Computed values

Q: What does r2SCAN give for Ca4Hf4O11 (Pm) (remark: signs depend on the cell's orientation)?
A: The Pockels coefficient r33 is 1.21 pm/V, the Pockels coefficient r62 is 0.81 pm/V, the Pockels coefficient r21 is 0.80 pm/V and the Pockels coefficient r23 is -0.14 pm/V.

Task: estimate the PBEsol + spin-orbit coupling result for La2RhIrB2N2 (P-4m2).
Answer: ωp 3.4 eV, rms Fermi velocity 0.51 ×10⁶ m/s, Allen–Dynes logarithmically averaged phonon energy 25 meV, λ-weighted rms phonon frequency √⟨ω²⟩ 41 meV, λ⟨(ħω)²⟩ 530 meV² and phonon energy at which the cumulative electron-phonon coupling λ(ω) reaches half its total 25 meV

Q: What does r²SCAN+U and HSE06 give for CrV2MoO6 (R3)?
A: The electronic dielectric constant is 6.43, the ε0 − ε∞ is 7.56, the index of refraction is 2.54, the optical birefringence is 0.169, the optical reflectivity at photon energies below Eg is 0.189 and the electronic contribution to the polarizability is 16.1 Å³ per formula unit.

Q: What does r²SCAN+rVV10 and r²SCAN give for Ca3MgTe4 (P4/mmm)?
A: The mean LO phonon frequency ωLO is 17 meV.